{"formula": "W(110), with half a layer of O in threefold hollows (2×1)", "case": "Cl atom (in Cl3Ti; bonded to Ti, and to W of the surface) of the adsorbed product of the step TiCl4 → TiCl3* + Cl*, coverage 0.88 per nm²", "xc": "r2SCAN+rVV10", "remark": "the product may have lower forms", "Cl-Ti bond distance [Å]": 2.37, "adsorbate–surface Cl–W bond length [Å]": 2.52, "height above the topmost non-hydrogen atom of the adsorbate-free surface [Å]": 1.4}